First-principles data

[DD-PBE0] H interstitial in amorphous InGaZnO4, 168-atom sample no. 8, Fermi level at the conduction band minimum, against ½H2 (remark: a learned potential made the glass; not checked against measurements): E_form (q = +1, most stable site) = -0.64 eV, formation energy at the most stable site in charge state -1 (hydride only at charge -1) = 0.41 eV, E_form at the most stable site (OH beside 2 trapped e⁻, q = -1) = -0.09 eV